Calculated properties

Ir3Rh3V2 (space group P-6m2, No. 187) was studied in r2SCAN meta-GGA, where its small-sphere absorption in water over the 400–700 nm range equals 5.4 μm²/μm³ and its small-sphere absorption in water over the 700–1350 nm range equals 2.1 μm²/μm³.

Within r2SCAN meta-GGA, MgPtTiZn (space group F-43m, No. 216) is found to have a small-sphere absorption in water over the 400–700 nm range of 18 μm²/μm³ and a small-sphere absorption in water over the 700–1350 nm range of 3.5 μm²/μm³.

Within r2SCAN meta-GGA, Ca3Cu4Zn2 (space group C2/m) is found to have a small-sphere absorption in water over the 400–700 nm range of 28 μm²/μm³ and a small-sphere absorption in water over the 700–1350 nm range of 4.9 μm²/μm³.

Ga4Ru5Zr (space group P4/mmm, No. 123) was studied in r2SCAN meta-GGA, where its small-sphere absorption in water over the 400–700 nm range equals 13 μm²/μm³ and its small-sphere absorption in water over the 700–1350 nm range equals 9.7 μm²/μm³.

Within r2SCAN meta-GGA, Al4CoZr (space group Pmma, No. 51) is found to have a small-sphere absorption in water over the 400–700 nm range of 12 μm²/μm³ and a small-sphere absorption in water over the 700–1350 nm range of 4.0 μm²/μm³.

C (space group Fmmm) was studied in r²SCAN+rVV10, where its small-sphere absorption in water over the 400–700 nm range equals 10 μm²/μm³ and its small-sphere absorption in water over the 700–1350 nm range equals 5.7 μm²/μm³.

Ca2Ge3Ir4Sn (space group P-4m2, No. 115) was studied in r2SCAN meta-GGA, where its small-sphere absorption in water over the 400–700 nm range equals 20 μm²/μm³ and its small-sphere absorption in water over the 700–1350 nm range equals 5.5 μm²/μm³.

Within r2SCAN meta-GGA, InRh3Se2Sn (space group R-3m, No. 166) is found to have a small-sphere absorption in water over the 400–700 nm range of 14 μm²/μm³ and a small-sphere absorption in water over the 700–1350 nm range of 3.8 μm²/μm³.

Within r²SCAN+rVV10, As2La4SeSi (space group P2/m, No. 10) is found to have a small-sphere absorption in water over the 400–700 nm range of 13 μm²/μm³ and a small-sphere absorption in water over the 700–1350 nm range of 7.6 μm²/μm³.

Ag5Au4Pt2 (space group P2/m, No. 10) was studied in r2SCAN meta-GGA, where its small-sphere absorption in water over the 400–700 nm range equals 22 μm²/μm³ and its small-sphere absorption in water over the 700–1350 nm range equals 4.4 μm²/μm³.

HgIn8 (space group I4/mmm, No. 139) was studied in r2SCAN meta-GGA, where its small-sphere absorption in water over the 400–700 nm range equals 4.3 μm²/μm³ and its small-sphere absorption in water over the 700–1350 nm range equals 1.2 μm²/μm³.

Within r2SCAN meta-GGA, Ag2AlCaS4 (space group I-42m, No. 121) is found to have a small-sphere absorption in water over the 400–700 nm range of 6.3 μm²/μm³ and a small-sphere absorption in water over the 700–1350 nm range of 10 μm²/μm³.

Au2CuPt (space group R3m, No. 160) was studied in r2SCAN meta-GGA, where its small-sphere absorption in water over the 400–700 nm range equals 22 μm²/μm³ and its small-sphere absorption in water over the 700–1350 nm range equals 3.6 μm²/μm³.

Zr4SnN2S (space group P-6m2) was studied in r2SCAN meta-GGA, where its small-sphere absorption in water over the 400–700 nm range equals 18 μm²/μm³ and its small-sphere absorption in water over the 700–1350 nm range equals 5.3 μm²/μm³.

Within r2SCAN meta-GGA, Pt2RhY3Zn3 (space group P-62m, No. 189) is found to have a small-sphere absorption in water over the 400–700 nm range of 20 μm²/μm³ and a small-sphere absorption in water over the 700–1350 nm range of 5.1 μm²/μm³.

Within r2SCAN meta-GGA, Ag4Ga4Y3 (space group Immm, No. 71) is found to have a small-sphere absorption in water over the 400–700 nm range of 22 μm²/μm³ and a small-sphere absorption in water over the 700–1350 nm range of 6.3 μm²/μm³.